First-principles data

## unfunctionalized MgO(100), ordered monolayer of the sulfonic acid C6H6O3S (R-SO3H → RSO3* + H*, R = phenyl, H* on a surface anion), molecular coverage 3.25 nm⁻², 2 per periodic cell
BEEF-vdW on rev-vdW-DF2 geometries results
remark: this kind of calculation missed its lab check; such changes were mostly too negative
work function change upon coating (vacuum level shift, no band bending): -0.42 eV

## Al(111) (clean surface), ordered monolayer of the phosphonic acid C11H26NO3P (R-PO(OH)2 → RPO3H* + ½ H2, R = 11-aminoundecyl), molecular coverage 4.15 nm⁻², 2 per periodic cell
rev-vdW-DF2 results
remark: this kind of calculation missed its lab check; such changes were mostly too negative; a thicker slab binds a little more weakly
change in work function after coating (Δφ): -2.12 eV

## bare tetragonal SrTiO3(001), SrO-ended, ordered monolayer of the alcohol C8H18O (R-OH → RO* + H*, R = octyl, H* on a surface anion), molecular coverage 3.3 nm⁻², 1 per periodic cell
optB88-vdW on rev-vdW-DF2 geometries results
remark: this kind of calculation missed its lab check; such changes were mostly too negative
work function change upon coating (vacuum level shift, no band bending): 1.36 eV

## bare m-ZrO2(001) surface, ordered monolayer of the sulfonic acid C8H18O3S (R-SO3H → RSO3* + H*, R = octyl, H* on a surface anion), molecular coverage 2.48 nm⁻², 2 per periodic cell
BEEF-vdW on rev-vdW-DF2 geometries results
remark: this kind of calculation missed its lab check; such changes were mostly too negative; the surface may rebuild to a lower form; includes a rearrangement of the surface
work function change upon coating (vacuum level shift, no band bending): -0.97 eV

## bare Ir(111), ordered monolayer of the phosphonic acid C12H24F3O3P (R-PO(OH)2 → RPO3H* + ½ H2, R = 12,12,12-trifluorododecyl), 3.14 molecules per nm², 1 per cell
r²SCAN+rVV10 on rev-vdW-DF2 geometries results
remark: this kind of calculation missed its lab check; such changes were mostly too negative
change in work function after coating (Δφ): -1.23 eV

## Ti(0001) (clean surface), ordered monolayer of the thiol C6H6S (R-SH → RS* + ½ H2, R = phenyl), molecular coverage 4.49 nm⁻², 2 per periodic cell
rev-vdW-DF2 results
remark: this kind of calculation missed its lab check; r2SCAN+rVV10's magnetism here may be an artefact; such changes were mostly too negative; a ring has leant over, and binds through its carbons; without spin, though the layer may be magnetic
change in work function after coating (Δφ): -1.72 eV

## Ag(111) (clean surface), ordered monolayer of the alkyne C10H18 (R-C≡CH → RCC* + ½ H2, R = octyl), molecular coverage 5.56 nm⁻², 2 per periodic cell
BEEF-vdW on rev-vdW-DF2 geometries results
remark: this kind of calculation missed its lab check; such changes were mostly too negative
change in work function after coating (Δφ): -1.55 eV

## Rh(111) (clean surface), ordered monolayer of the alcohol C8H18O (R-OH → RO* + ½ H2, R = octyl), molecular coverage 4.6 nm⁻², 2 per periodic cell
optB88-vdW on rev-vdW-DF2 geometries results
remark: this kind of calculation missed its lab check; such changes were mostly too negative; noisy by about 0.05 eV
change in work function after coating (Δφ): -1.52 eV

## TiO2 (anatase, (101) surface, no adsorbates), ordered monolayer of the alcohol C10H5F17O (R-OH → RO* + H*, R = 1H,1H,2H,2H-perfluorodecyl, H* on a surface anion), molecular coverage 2.58 nm⁻², 1 per periodic cell
BEEF-vdW on rev-vdW-DF2 geometries results
remark: this kind of calculation missed its lab check; such changes were mostly too negative; protons moved, so the layer isn't quite the equation's product
work function change upon coating (vacuum level shift, no band bending): -0.92 eV

## Ta(110) (clean surface), ordered monolayer of C6H6O (R-OH → RO* + ½ H2, R = phenyl), molecular coverage 5.21 nm⁻², 2 per periodic cell
BEEF-vdW on rev-vdW-DF2 geometries results
remark: this kind of calculation missed its lab check; such changes were mostly too negative
change in work function after coating (Δφ): -1.96 eV

## uncoated W2N(001) in the tetragonal β-Mo2N structure type, ordered monolayer of the amine C12H27N (R-NH2 → RNH2*, R = dodecyl), molecular coverage 5.46 nm⁻², 1 per periodic cell
optB88-vdW on rev-vdW-DF2 geometries results
remark: this kind of calculation missed its lab check; such changes were mostly too negative; noisy by about 0.05 eV; its size may be too small, as electrons can leak through the layer
change in work function after coating (Δφ): -2.57 eV

## Pt(111) (clean surface), ordered monolayer of the phosphonic acid C12H11O3P (R-PO(OH)2 → RPO3H* + ½ H2, R = biphenyl-4-yl), molecular coverage 4.28 nm⁻², 2 per periodic cell
BEEF-vdW on rev-vdW-DF2 geometries results
remark: this kind of calculation missed its lab check; such changes were mostly too negative
change in work function after coating (Δφ): -1.92 eV

## bare WC(0001), ending in W, ordered monolayer of the carboxylic acid C9H18O2 (R-COOH → RCOO* + ½ H2, R = octyl), molecular coverage 3.9 nm⁻², 2 per periodic cell
r²SCAN+rVV10 on rev-vdW-DF2 geometries results
remark: this kind of calculation missed its lab check; such changes were mostly too negative; a carboxylate has bent over, and binds through its carbon too
change in work function after coating (Δφ): -1.55 eV

## clean rutile GeO2 (110) surface, ordered monolayer of the phosphonic acid C18H39O3P (R-PO(OH)2 → RPO3H* + H*, R = octadecyl, H* on a surface anion), molecular coverage 2.8 nm⁻², 1 per periodic cell
optB88-vdW on rev-vdW-DF2 geometries results
remark: this kind of calculation missed its lab check; sensitive to the slab's thickness; such changes were mostly too negative
work function change upon coating (vacuum level shift, no band bending): -2.37 eV

## unfunctionalized TiC(100), ordered monolayer of the phosphonic acid C12H27O3P (R-PO(OH)2 → RPO3H* + ½ H2, R = dodecyl), molecular coverage 3.57 nm⁻², 1 per periodic cell
BEEF-vdW on rev-vdW-DF2 geometries results
remark: this kind of calculation missed its lab check; such changes were mostly too negative
change in work function after coating (Δφ): -0.03 eV

## bare m-WO3(001) surface, ordered monolayer of the carboxylic acid C8H8O2 (R-COOH → RCOO* + H*, R = benzyl, H* on a surface anion), molecular coverage 3.69 nm⁻², 2 per periodic cell
r²SCAN+rVV10 on rev-vdW-DF2 geometries results
remark: this kind of calculation missed its lab check; such changes were mostly too negative; protons moved, so the layer isn't quite the equation's product
work function change upon coating (vacuum level shift, no band bending): -2.12 eV

## 4H-polytype SiC(0001) with every topmost Si atom bearing one OH, ordered monolayer of the silanetriol C6H3F5O3Si (O-H* + R-Si(OH)3 → O-Si(OH)2R* + H2O, R = pentafluorophenyl), molecular coverage 3.49 nm⁻², 2 per periodic cell
r²SCAN+rVV10 on rev-vdW-DF2 geometries results
remark: this kind of calculation missed its lab check; on the hexagonally stacked one of this polytype's two terraces; such changes were mostly too negative; the silanes aren't cross-linked; the uncoated slab has two close forms, which differ in work function
work function change upon coating (vacuum level shift, no band bending): 1.27 eV

## unfunctionalized AlN(10-10), ordered monolayer of the phosphonic acid C6H2F5O3P (R-PO(OH)2 → RPO3H* + H*, R = pentafluorophenyl, H* on a surface anion), molecular coverage 4.32 nm⁻², 2 per periodic cell
r²SCAN+rVV10 on rev-vdW-DF2 geometries results
remark: this kind of calculation missed its lab check; such changes were mostly too negative; protons moved, so the layer isn't quite the equation's product; the molecules pull a cation off the surface, and may etch it
work function change upon coating (vacuum level shift, no band bending): 0.86 eV

## unfunctionalized TiN(100), ordered monolayer of the alkyne C8H6 (R-C≡CH → RCC* + ½ H2, R = phenyl), molecular coverage 4.48 nm⁻², 2 per periodic cell
optB88-vdW on rev-vdW-DF2 geometries results
remark: this kind of calculation missed its lab check; such changes were mostly too negative; noisy by about 0.05 eV
change in work function after coating (Δφ): 0.88 eV

## Cu(110) (clean surface), ordered monolayer of the carboxylic acid C9H18O2 (R-COOH → RCOO* + ½ H2, R = octyl), molecular coverage 3.72 nm⁻², 1 per periodic cell
optB88-vdW on rev-vdW-DF2 geometries results
remark: this kind of calculation missed its lab check; such changes were mostly too negative; noisy by about 0.05 eV; a thicker slab binds a little more weakly
change in work function after coating (Δφ): -0.25 eV

## pristine (0001) surface of hexagonal La2O3, ordered monolayer of the thiol C8H18S (R-SH → RS* + H*, R = octyl, H* on a surface anion), molecular coverage 2.99 nm⁻², 2 per periodic cell
rev-vdW-DF2 results
remark: this kind of calculation missed its lab check; such changes were mostly too negative; includes a rearrangement of the surface
work function change upon coating (vacuum level shift, no band bending): -0.41 eV

## Co(0001) (clean surface), ordered monolayer of the carboxylic acid C7HF5O2 (R-COOH → RCOO* + ½ H2, R = pentafluorophenyl), molecular coverage 3.81 nm⁻², 2 per periodic cell
rev-vdW-DF2 results
remark: this kind of calculation missed its lab check; such changes were mostly too negative
change in work function after coating (Δφ): 0.15 eV

## Ni(111) (clean surface), ordered monolayer of the alkyne C14H26 (R-C≡CH → RCC* + ½ H2, R = dodecyl), molecular coverage 4.81 nm⁻², 1 per periodic cell
r²SCAN+rVV10 on rev-vdW-DF2 geometries results
remark: this kind of calculation missed its lab check; such changes were mostly too negative
change in work function after coating (Δφ): -1.25 eV

## unfunctionalized GaN(10-10), ordered monolayer of the sulfonic acid C18H38O3S (R-SO3H → RSO3* + H*, R = octadecyl, H* on a surface anion), molecular coverage 4.06 nm⁻², 2 per periodic cell
BEEF-vdW on rev-vdW-DF2 geometries results
remark: this kind of calculation missed its lab check; such changes were mostly too negative
work function change upon coating (vacuum level shift, no band bending): 0.03 eV

## bare Mo(110), ordered monolayer of the phosphonic acid C6H2F5O3P (R-PO(OH)2 → RPO3H* + ½ H2, R = pentafluorophenyl), 4.09 molecules per nm², 2 per cell
optB88-vdW on rev-vdW-DF2 geometries results
remark: this kind of calculation missed its lab check; such changes were mostly too negative; noisy by about 0.05 eV
change in work function after coating (Δφ): -0.73 eV

## bare β-Ga2O3(010), ordered monolayer of the thiol C18H38S (R-SH → RS* + H*, R = octadecyl, H* on a surface anion), 2.91 molecules per nm², 2 per cell
r²SCAN+rVV10 on rev-vdW-DF2 geometries results
remark: this kind of calculation missed its lab check; such changes were mostly too negative
work function change upon coating (vacuum level shift, no band bending): -1.03 eV

## Pd(111) (clean surface), ordered monolayer of the thiol C10H5F17S (R-SH → RS* + ½ H2, R = 1H,1H,2H,2H-perfluorodecyl), molecular coverage 2.54 nm⁻², 1 per periodic cell
BEEF-vdW on rev-vdW-DF2 geometries results
remark: this kind of calculation missed its lab check; r2SCAN+rVV10's magnetism here may be an artefact; such changes were mostly too negative
change in work function after coating (Δφ): -0.15 eV

## unfunctionalized RuAl(110), ordered monolayer of the phosphonic acid C6H6F9O3P (R-PO(OH)2 → RPO3H* + ½ H2, R = 1H,1H,2H,2H-perfluorohexyl), molecular coverage 3.19 nm⁻², 2 per periodic cell
rev-vdW-DF2 results
remark: this kind of calculation missed its lab check; r2SCAN+rVV10's magnetism here may be an artefact; such changes were mostly too negative
change in work function after coating (Δφ): -0.21 eV

## unfunctionalized ZrN(100), ordered monolayer of the carboxylic acid C7H6O2 (R-COOH → RCOO* + ½ H2, R = phenyl), molecular coverage 3.18 nm⁻², 1 per periodic cell
optB88-vdW on rev-vdW-DF2 geometries results
remark: this kind of calculation missed its lab check; such changes were mostly too negative; noisy by about 0.05 eV
change in work function after coating (Δφ): -0.08 eV

## bare wurtzite ZnO(10-10), ordered monolayer of the carboxylic acid C13H10O2 (R-COOH → RCOO* + H*, R = biphenyl-4-yl, H* on a surface anion), 2.39 molecules per nm², 2 per cell
optB88-vdW on rev-vdW-DF2 geometries results
remark: this kind of calculation missed its lab check; such changes were mostly too negative
work function change upon coating (vacuum level shift, no band bending): -0.90 eV

## bare Ru(0001), ordered monolayer of the carboxylic acid C7H5F9O2 (R-COOH → RCOO* + ½ H2, R = 1H,1H,2H,2H-perfluorohexyl), 2.65 molecules per nm², 1 per cell
BEEF-vdW on rev-vdW-DF2 geometries results
remark: this kind of calculation missed its lab check; such changes were mostly too negative
change in work function after coating (Δφ): -0.65 eV

## unfunctionalized Cu2O(111), ordered monolayer of the sulfonic acid C6H6O3S (R-SO3H → RSO3* + H*, R = phenyl, H* on a surface anion), molecular coverage 4.84 nm⁻², 3 per periodic cell
rev-vdW-DF2 results
remark: this kind of calculation missed its lab check; such changes were mostly too negative; a non-stoichiometric surface may be more stable; not every molecule is bonded to the surface; protons moved, so the layer isn't quite the equation's product; includes a rearrangement of the surface
work function change upon coating (vacuum level shift, no band bending): 0.34 eV